Calculated properties

According to PBE0-D3(BJ)//ωB97X-D3(BJ), the gas-phase protolysis Ir(acac)(CO)2 + HN(CH3)2 → Ir(N(CH3)2)(CO)2 + Hacac (Hacac: acetylacetone (enol), acac: acetylacetonate) (remark: the same calculation in ωB97M-V missed its lab check on transition metals' reaction enthalpies) has an enthalpy of reaction at 298 K of 112.6 kJ mol⁻¹.
According to ωB97M-V//ωB97X-D3(BJ), the gas-phase oxidative addition Ru(dmbd)(CO)2 + CH3OH → RuH(CH3O)(dmbd)(CO)2 (dmbd: 2,3-dimethylbutadiene) (remark: this method missed its lab check on activation energies; part of the path wasn't followed, so the barrier may be higher) has an activation enthalpy ΔH‡ at 298 K for the singlet pathway from isolated reactants of 76.6 kJ mol⁻¹.
At the DFT-HSE06 level, B on Si's site next to interstitial H in Si2N2O (space group Cmc21) (in its lowest form at each charge) (remark: not checked against measurements) shows a (0/+1) CTL above the VBM of 0.12 eV, a pressure coefficient of ε(+1/0) − E_V of 57 meV/GPa and a shift per unit pressure of the (+1/0) trap depth measured from the conduction band edge, E_C − E_T of 1 meV/GPa.
At the RPBE on rescaled rev-vdW-DF2 geometries level, Ni_Nb in NbSi2(10-12) (Si-terminated, site depth 3.3 Å) (remark: the same calculation in rev-vdW-DF2 missed its lab check on pure metals) shows a Ni-for-Nb replacement energy (reference states: ferromagnetic solid for Ni, elemental solid for Nb) of 1.70 eV and an energy of segregation from the corresponding site 4.1 Å deep to this site (negative if favorable) of -0.57 eV.